B2 W0.5Mo0.5 in Pm-3m was studied in EAM (force field), where its energy relative to the Cmmm ordering equals 11.30 meV/atom.
orthorhombic ordered Ge0.75Si0.25O2 in Immm was studied in WC (remark: doubtful: it includes the strain energy of another functional's geometry), where its energy relative to the Cmmm ordering equals 4.264 meV/atom.
Within PET-MAD-S 1.6 (machine-learned potential), orthorhombic Y3AlN4 in Cmmm (atomic ordering with Imma symmetry) is found to have an energy relative to the Cmmm ordering of -0.411 meV/atom.
SnGe2SiO8 in Cmm2 was studied in PBEsol, where its energy relative to the Cmmm ordering equals 8.154 meV/atom.
tetragonal LuTaO4 in P-42_1m was studied in MACE-MPA-0+D3(BJ) (machine-learned potential), where its energy relative to the Cmmm ordering equals -40.83 meV/atom.
Within r2SCAN, VW in I41/amd (remark: doubtful: it includes the strain energy of another functional's geometry) is found to have an energy relative to the Cmmm ordering of 4.580 meV/atom.
Within r2SCAN, tetragonal ordered Sn0.5Ge0.5O2 in P-42_1m is found to have an energy relative to the Cmmm ordering of -10.05 meV/atom.